DFT results

CrB-type GaLa was studied in r2SCAN, where its max. atomic moment equals 0.03 μ_B, its magnetization equals 0.02 T and its spin polarization ratio at the Fermi energy (absolute value) equals 42 %.

Ca3PF3 (space group Pm-3m, cubic) was studied in r2SCAN+rVV10, where its net magnetic moment μ equals 0.00 Bohr magnetons per atom.